r2SCAN run on Re at the (11-21)[1-100] symmetric tilt grain boundary in hcp Ru, substituting on the most compressed Ru site, one solute atom per 0.84 nm² (remark: this method missed its lab check) finished: energy change on moving the solute from a substitutional site in bulk Ru to the segregation site = -0.02 eV